Computed values

monoclinic H2TeO4 (space group P21/c); r2SCAN+D4; compression modulus 51 GPa
GdAg7HgSn3Te4Se8 (space group P1); r2SCAN+rVV10; compression modulus 36 GPa